First-principles data

| Compound | Symmetry | System | Functional | Median free path (heat carriers) [nm] | Median speed (heat carriers) [km/s] | Median lifetime (heat carriers) [ps] |
|---|---|---|---|---|---|---|
| orthorhombic NaCaAsO4 | #62 | at T = 600 K | r²SCAN | 10 | 2.9 | 3.2 |
| Ti3B4 | Immm | at 600 K | r²SCAN | 130 | 6.4 | 21 |
| AsP5 | Cm | at 300 K | r²SCAN+rVV10 | 74 | 2.8 | 24 |
| monoclinic Al4TiO8 | #12 | at T = 300 K | r²SCAN | 34 | 4.9 | 7.1 |
| tetragonal Ti2Pd2GaBi | #122 | at T = 600 K | r²SCAN | 55 | 2.3 | 23 |
| tetragonal Ag2Cu2O3 | #141 | at T = 600 K | r²SCAN | 4.2 | 2.0 | 1.6 |
| monoclinic LiAuF4 | #15 | at T = 300 K | r²SCAN | 13 | 1.7 | 7.1 |
| Bi2RuO6 | P42/mnm | at 300 K | r²SCAN | 9.3 | 2.3 | 4.2 |
| CaNiRuO6 | C2 | at 300 K | r²SCAN+U | 18 | 3.2 | 5.1 |
| orthorhombic Sr4N2Se | #63 | at T = 300 K | r²SCAN | 3.9 | 2.2 | 2.3 |
| triclinic Ba3Si2B6O16 | #2 | at T = 300 K | r²SCAN | 20 | 2.9 | 7.6 |
| tetragonal BaAg2Hg2O4 | #125 | at T = 300 K | r²SCAN | 18 | 1.4 | 11 |
| cubic ZnTe | #216 | at T = 600 K | r²SCAN+rVV10 | 170 | 2.1 | 94 |
| SrAuScS3 | P21/m | at 600 K | r²SCAN | 4.3 | 1.7 | 2.4 |
| marcasite-type OsSb2 | - | at T = 300 K | r²SCAN | 63 | 2.2 | 30 |
| monoclinic LaTaO4 | P21/c | at 600 K | r²SCAN | 3.1 | 2.2 | 1.5 |